Simulation summary

hybrid DFT (HSE06) gives hexagonal Be2Hf(11-20) (P6/mmm) (3.8 Å film) (remark: doubtful: it includes the strain energy of another functional's geometry) a surface energy γ of 2.57 J/m^2.